{"compound": "Mg transport along the coincidence interface of Rh(111) with α-Al2O3(0001), Al-terminated", "system": "periodic interface cell with 3:1 surface cells, 30° between the lattices, Al2O3 strain -2.2% × -2.2%", "method": "RPBE", "remark": "the same calculation in r2SCAN missed its lab check; an idealized interface; the cell's two interfaces act on each other across the thin layer", "migration energy of the Mg–vacancy pair on Rh sites along [-101] [eV]": 1.61, "migration energy of the Mg–vacancy pair on Rh sites along [1-21] [eV]": 1.61, "Mg interstitial(cy) migration barrier along [-101] [eV]": 1.19, "Mg interstitial(cy) migration barrier along [1-21] [eV]": 1.19}